Calculated properties

pristine (0001) facet of β-phase Si₃N₄, surface Si atom (bonded to 3 N, and to O of the adsorbate; 0.3 Å below the adsorbate-free surface's top heavy atom; one of 3 alike) beside intact adsorbed W(CO)6, adsorbed at an areal density of 0.67/nm²
functional: HSE06 ΔSCF on r²SCAN+rVV10 geometries
remark: its lab check passed, but had no case like this; the surface is metastable, as it has a lower form
E_B(Si 2p3/2) (adsorbate-free surface E_vac = 0, calibrated to one experimental line): 107.48 eV
Si 2p3/2 core-level shift with respect to the substrate line: 0.67 eV

clean Si(111) 2×2, adatom/rest-atom reconstructed, surface Si atom (bonded to H and 3 Si; 1.1 Å below the adsorbate-free surface's top heavy atom) beside reacted H2S (split into SH (on Si) and H (on Si)), adsorbed at an areal density of 0.65/nm²
functional: r²SCAN ΔSCF on r²SCAN+rVV10 geometries
remark: its lab check passed, but had no case like this; the real surface's full reconstruction is left out; other products may be lower
E_B(Si 2p3/2) (adsorbate-free surface E_vac = 0, calibrated to one experimental line): 104.29 eV
Si 2p3/2 core-level shift with respect to the substrate line: 0.21 eV
initial-state part of BE(Si 2p3/2) − BE(substrate Si 2p3/2): -0.10 eV
final-state component of the Si 2p3/2 CLS (referenced to the substrate line): 0.31 eV